Computed values

- Dy2 O13 Te5 in P-1: r²SCAN+rVV10 exfoliation energy (E_exf) 47.54 meV/Å^2
- Pt1 Te1 in R-3m: r²SCAN+rVV10 exfoliation energy (E_exf) 41.3 meV/Å^2, exfoliation energy E_exf (dispersion term omitted) 18.58 meV/Å^2